DFT results

| Formula | System | Method | E$_{vac}$ − E$_{F}$ [eV] |
|---|---|---|---|
| Co2Ni2Cu | (001) film, about 12 Å thick (on the ordered crystal's own axes) | DFT-PBE | 4.48 |